Computed values

With r2SCAN, we obtain for Cs₂Al₂As₂S in C2/m, No. 12 (at a pressure of 8 GPa) a lowest ω_opt(Γ) (< 0 if imaginary) of 67.21 1/cm.